Calculations on Ir/Ir(111), single adatom at an A-type step with alternating Ir and Mn edge atoms with DFT-PBEsol (remark: the same calculation in r2SCAN+rVV10 missed its lab check on metal adatoms; the adatom is metastable, as it's lower once it enters or rearranges the surface; the added element's arrangement is assumed) yield an atomic adsorption energy at the ascending step edge, relative to the free atom (negative if bound) of -7.763 eV.